First-principles data

Calculations on tetragonal TaNb2IrNi2 [I4/mmm] with SevenNet-l3i5 (machine-learned potential) (remark: doubtful: it relaxed to a cell whose proportions differ from the given one's by over 8%) yield an E_form of -0.29 eV atom⁻¹.
With DFT-r2SCAN, we obtain for orthorhombic ordered Hg0.2Zn0.8S0.8Se0.2 [Imm2] an E_form of -0.80 eV atom⁻¹.
Calculations on ZrCuAuZn [F-43m] with AM05 yield an E_form of -0.36 eV atom⁻¹.
Calculations on orthorhombic BeZn2Te3 [Imm2] with optB88-vdW yield an E_form of -0.44 eV atom⁻¹.
With DFT-HSE06, we obtain for tetragonal KHI2 [I4/mcm] an E_form of -0.86 eV atom⁻¹.
With DFT (LDA), we obtain for InGaF6 [R-3] an E_form of -2.76 eV atom⁻¹.
With DFT-PBEsol, we obtain for tetragonal PdCuPO [P4/nmm] an E_form of -0.33 eV atom⁻¹.
Calculations on kesterite Cu2ZnGeTe4 with DFT-HSE06 yield an E_form of -0.31 eV atom⁻¹.
Calculations on cubic MgScIrCu [F-43m] with DFT-r2SCAN yield an E_form of -0.53 eV atom⁻¹.
Calculations on Hf6Sc2In [Immm] with DFT (LDA) (remark: doubtful: it includes the strain energy of another functional's geometry) yield an E_form of -0.03 eV atom⁻¹.
Calculations on trigonal ordered In0.25Ga0.75As0.75Sb0.25 [P3m1] with DFT (LDA) yield an E_form of -0.21 eV atom⁻¹.
With DFT-r2SCAN, we obtain for Zr2GeN [P63/mmc] an E_form of -1.28 eV atom⁻¹.
Calculations on InGaAlAs3 [Pmm2] with r2SCAN+D4 (remark: doubtful: it includes the strain energy of another functional's geometry) yield an E_form of -0.46 eV atom⁻¹.
Calculations on monoclinic In2C3N6 [C2/m] with DFT-r2SCAN yield an E_form of 0.05 eV atom⁻¹.
Calculations on Sr2LuPO6 [Fm-3m] with WC (remark: doubtful: it includes the strain energy of another functional's geometry) yield an E_form of -2.92 eV atom⁻¹.
Calculations on rhombohedral Zr2AlC [R-3m] with DFT-HSE06 (remark: doubtful: it includes the strain energy of another functional's geometry) yield an E_form of -0.77 eV atom⁻¹.
With DFT-PBEsol, we obtain for LuVO4 [Cmcm] an E_form of -2.97 eV atom⁻¹.
Calculations on trigonal Mo3SSe2Te3 [P3m1] with DFT-HSE06 (remark: doubtful: it includes the strain energy of another functional's geometry) yield an E_form of -0.26 eV atom⁻¹.
Calculations on NiAs-type ScTe [P63/mmc] with RPA@r2SCAN yield an E_form of -1.28 eV atom⁻¹.
Calculations on Mg4GeSe3S2 [Cm] with DFT-r2SCAN yield an E_form of -1.24 eV atom⁻¹.
With DFT-HSE06, we obtain for orthorhombic VWCu2 [Cmmm] an E_form of 0.35 eV atom⁻¹.
With DFT-PBEsol, we obtain for trigonal MgAl2ZrO6 [P-3m1] an E_form of -3.00 eV atom⁻¹.
Calculations on Al5P2As3 [I-4m2] with r2SCAN+D3(BJ) yield an E_form of -0.65 eV atom⁻¹.
Calculations on BeHg5Se4Te2 [P3m1] with PET-OMAD-S (machine-learned potential) yield an E_form of -0.16 eV atom⁻¹.